At the rev-vdW-DF2 level, a bismuth-on-tellurium substitution (next to 1 Ag, 1 Al and 2 Cd) in AgCd2AlTe4 (Pmm2, orthorhombic) (1 out of 16) (remark: doubtful) shows a density of states within about 0.4 eV of the Fermi level of 0.134 states/eV per atom. At the vdW-DF-C09 level, an arsenic-on-sulfur substitution (next to 3 V) in ScVS2Se2 (P3m1, trigonal) (1 out of 8) shows a density of states within about 0.4 eV of the Fermi level of 0.526 states/eV per atom. According to PBEsol, Cd substituting for Bi in NaBi (P4/mmm) (1 in 16) has a density of states within about 0.4 eV of the Fermi level of 0.385 states/eV per atom. At the r²SCAN level, WGe2 (Immm) (under +0.8% of biaxial strain in the (100) plane) shows a density of states within about 0.4 eV of the Fermi level of 0.255 states/eV per atom. At the SCAN level, YCI (C2/m, monoclinic) shows a density of states within about 0.4 eV of the Fermi level of 0.246 states/eV per atom. According to PBE, CuCrSe2 (R3m, rhombohedral) has a density of states within about 0.4 eV of the Fermi level of 0.179 states/eV per atom, a spin polarisation near the Fermi level of 65.34 % and a largest spin moment on one atom of 3.102 μB. At the PBEsol level, a calcium-on-yttrium substitution in MgYAg (P31m, trigonal) (1 out of 9) shows a density of states within about 0.4 eV of the Fermi level of 0.830 states/eV per atom. According to r²SCAN, an aluminum-on-cadmium substitution in SnCdSe2 (P4/mmm, tetragonal) (1 out of 8) has a density of states within about 0.4 eV of the Fermi level of 0.161 states/eV per atom.